Mo–Pt pair (neutral atoms, isolated), b = 0 trajectory on the lowest electronic state found, as a function of relative translational energy
functional: scalar-relativistic Hartree-Fock
remark: not checked against measurements
distance of closest approach (at 300 eV): 0.962 Å
distance of closest approach (at 1000 eV): 0.729 Å
distance of closest approach (at 3000 eV): 0.533 Å

an isolated pair of neutral B and Ti atoms, lowest electronic state found, head-on collision, by centre-of-mass energy
functional: scalar-relativistic MP2
remark: not checked against measurements; less sure, as one determinant describes the pair poorly
distance of closest approach (at 30 eV): 0.913 Å

an isolated pair of neutral N and Ge atoms, lowest electronic state found, head-on collision, by centre-of-mass energy
functional: scalar-relativistic ωB97M-V
remark: not checked against measurements
distance of closest approach (at 1000 eV): 0.3838 Å
distance of closest approach (at 3000 eV): 0.2392 Å

P–Sn pair (neutral atoms, isolated), b = 0 trajectory on the lowest electronic state found, as a function of relative translational energy
functional: scalar-relativistic ωB97M-V
remark: not checked against measurements
distance of closest approach (at 1000 eV): 0.561 Å
distance of closest approach (at 3000 eV): 0.3792 Å

Se–Ba pair (neutral atoms, isolated), b = 0 trajectory on the lowest electronic state found, as a function of relative translational energy
functional: scalar-relativistic PBE0
remark: not checked against measurements
distance of closest approach (at 1 eV): 2.017 Å
distance of closest approach (at 3 eV): 1.941 Å
distance of closest approach (at 10 eV): 1.769 Å
distance of closest approach (at 30 eV): 1.528 Å
distance of closest approach (at 100 eV): 1.219 Å
distance of closest approach (at 300 eV): 0.936 Å

Mn–Fe pair (neutral atoms, isolated), b = 0 trajectory on the lowest electronic state found, as a function of relative translational energy
functional: scalar-relativistic ωB97M-V
remark: not checked against measurements
distance of closest approach (at 1 eV): 2.021 Å
distance of closest approach (at 3 eV): 1.736 Å
distance of closest approach (at 10 eV): 1.331 Å
distance of closest approach (at 30 eV): 1.113 Å
distance of closest approach (at 100 eV): 0.895 Å
distance of closest approach (at 300 eV): 0.697 Å

F–Rh pair (neutral atoms, isolated), b = 0 trajectory on the lowest electronic state found, as a function of relative translational energy
functional: scalar-relativistic Hartree-Fock
remark: not checked against measurements
distance of closest approach (at 1 eV): 1.550 Å
distance of closest approach (at 3 eV): 1.475 Å
distance of closest approach (at 10 eV): 1.313 Å
distance of closest approach (at 30 eV): 1.113 Å
distance of closest approach (at 100 eV): 0.870 Å
distance of closest approach (at 300 eV): 0.661 Å

Cd–Xe pair (neutral atoms, isolated), b = 0 trajectory on the lowest electronic state found, as a function of relative translational energy
functional: scalar-relativistic LDA
remark: not checked against measurements
distance of closest approach (at 1 eV): 2.572 Å
distance of closest approach (at 3 eV): 2.243 Å
distance of closest approach (at 10 eV): 1.881 Å
distance of closest approach (at 30 eV): 1.567 Å
distance of closest approach (at 100 eV): 1.251 Å
distance of closest approach (at 300 eV): 0.996 Å

Be–Re pair (neutral atoms, isolated), b = 0 trajectory on the lowest electronic state found, as a function of relative translational energy
functional: scalar-relativistic r2SCAN
remark: not checked against measurements
distance of closest approach (at 300 eV): 0.580 Å
distance of closest approach (at 1000 eV): 0.3879 Å
distance of closest approach (at 3000 eV): 0.2482 Å

Br–Hg pair (neutral atoms, isolated), b = 0 trajectory on the lowest electronic state found, as a function of relative translational energy
functional: scalar-relativistic r2SCAN
remark: not checked against measurements
distance of closest approach (at 1000 eV): 0.705 Å
distance of closest approach (at 3000 eV): 0.515 Å

Li–Y pair (neutral atoms, isolated), b = 0 trajectory on the lowest electronic state found, as a function of relative translational energy
functional: scalar-relativistic CCSD(T)
remark: not checked against measurements; less sure, as one determinant describes the pair poorly
distance of closest approach (at 3 eV): 1.654 Å
distance of closest approach (at 10 eV): 1.307 Å

an isolated pair of neutral Fe atoms, lowest electronic state found, head-on collision, by centre-of-mass energy
functional: scalar-relativistic r2SCAN
remark: not checked against measurements
distance of closest approach (at 1 eV): 1.579 Å
distance of closest approach (at 3 eV): 1.462 Å
distance of closest approach (at 10 eV): 1.292 Å
distance of closest approach (at 30 eV): 1.105 Å
distance of closest approach (at 100 eV): 0.897 Å
distance of closest approach (at 300 eV): 0.701 Å